Pd3Pb2Se2 (R-3m), r2SCAN structure
functional: r2SCAN with spin–orbit coupling
areal ballistic conductance for transport normal to the (0001) plane: 0.207 ×10¹⁵ S/m²
areal ballistic conductance for transport normal to the (10-10) plane: 0.183 ×10¹⁵ S/m²
areal ballistic conductance for transport normal to the (11-20) plane: 0.180 ×10¹⁵ S/m²
areal ballistic conductance for transport normal to the (10-11) plane: 0.188 ×10¹⁵ S/m²

C15 ZrMo2, r2SCAN structure
functional: r2SCAN
areal ballistic conductance for transport normal to the (001) plane: 0.621 ×10¹⁵ S/m²
areal ballistic conductance for transport normal to the (110) plane: 0.627 ×10¹⁵ S/m²
areal ballistic conductance for transport normal to the (111) plane: 0.610 ×10¹⁵ S/m²

YMoC2 (No. 62), r2SCAN structure, axes b < a < c
functional: r2SCAN
areal ballistic conductance for transport normal to the (111) plane: 0.389 ×10¹⁵ S/m²

BaNi2P4 (No. 71), r2SCAN structure, axes a < b < c
functional: LAK
areal ballistic conductance for transport normal to the (001) plane: 0.238 ×10¹⁵ S/m²
areal ballistic conductance for transport normal to the (100) plane: 0.266 ×10¹⁵ S/m²
areal ballistic conductance for transport normal to the (010) plane: 0.363 ×10¹⁵ S/m²
areal ballistic conductance for transport normal to the (110) plane: 0.317 ×10¹⁵ S/m²
areal ballistic conductance for transport normal to the (101) plane: 0.283 ×10¹⁵ S/m²
areal ballistic conductance for transport normal to the (011) plane: 0.348 ×10¹⁵ S/m²